DFT (LDA) predicts that spinel zinc gallate in #227 ([001] axis strained uniaxially by +1.6%) has a mean electron mass of 0.24 m_e.
DFT (LDA) gives Ga2Al2NP3 in Cm (+1% biaxial strain in the (100) plane) (remark: doubtful) a mean electron mass of 0.33 m_e.
r2SCAN+D3(BJ) gives GeH3BrClF in Pnma a mean electron mass of 2.72 m_e.
HSE06+D3 predicts that tungsten diselenide in #187 (+3% (0001) biaxial strain, out-of-plane dimension fixed) has a mean electron mass of 0.39 m_e.